First-principles data

compound, symmetry, method, result
Sr5Cr3O12F, P6_3, r2SCAN+U shifted to the HSE06 gap, static index of refraction (electronic only) 1.88; optical dielectric constant 3.52; index of refraction at 589 nm 1.97; long-wavelength birefringence 0.006; double refraction for 589 nm light 0.000; direct optical absorption onset E_onset at 1 μm⁻¹ 2.37 eV
C8H10F2N6O3, P-1, r2SCAN+rVV10 shifted to the HSE06 gap, static index of refraction (electronic only) 1.76; optical dielectric constant 3.11; index of refraction at 589 nm 1.81; long-wavelength birefringence 0.523; double refraction for 589 nm light 0.593; Abbe value 20